Simulation summary

When AuRb in Fm-3m is calculated with r2SCANh, the calculated VBM–CBM gap is 2.91 eV.

We ran HSE06 on Cd2CuS4Sb2Se2Tl in I-4 and found that its calculated VBM–CBM gap is 2.00 eV.

When Pt3S4Tl2 in Fddd is calculated with HSE06, the calculated VBM–CBM gap is 1.52 eV.

When I2Sn2Te in R-3m is calculated with HSE06, the calculated VBM–CBM gap is 1.24 eV.

We ran vdW-DF-cx on RhSCl in P63mc and found that its calculated VBM–CBM gap is 1.29 eV.

When BeMoO4 in P3121 is calculated with G0W0 with spin-orbit coupling, the calculated VBM–CBM gap is 6.94 eV.

When In2Se2Te3 in C2/m is calculated with G0W0 with spin-orbit coupling, the calculated VBM–CBM gap is 1.18 eV.

We ran PBEsol on B2S2V5 in Cmce and found that its calculated VBM–CBM gap is 0.00 eV.

We ran HSE06 on BiDy2LaO4TeTh in P4mm (remark: 4f levels left out) and found that its calculated VBM–CBM gap is 0.18 eV.

When C10MgSi10 in P3m1 is calculated with HSE06, the calculated VBM–CBM gap is 1.42 eV.

When Bi4Nb3S24Ta9 in P-62m is calculated with HSE06 (remark: without spin-orbit coupling), the calculated VBM–CBM gap is 0.31 eV.

We ran TASK on As4Si2W in P-6m2 and found that its calculated VBM–CBM gap is 0.80 eV.